Calculated properties

Compound, Case, Method, Remark, "Integrated IR absorption intensity per cell, polarised along the surface normal [km/mol]"
otherwise hydrogen-terminated Si(110) surface, "band of the rock of GeH3 bonded to Ge (2 modes per cell) at the reacting site before the step GeH3* → GeH* + H2(g) (at two bonded surface atoms (Ge-GeH3 and Ge-H)), A_cell = 1.3 nm²", rev-vdW-DF2, not checked against measurements, 1.7
"bare α-quartz SiO2(0001), closed by siloxane bridges", "band of the antisymmetric Si-O stretch of O bonded to Hf and two Si (the higher in wavenumber of 2 such; one mode per cell) at the reacting site after the step HfCl4 → HfCl3* + Cl*, A_cell = 1.4 nm²", rev-vdW-DF2, not checked against measurements; the product may have lower forms, 26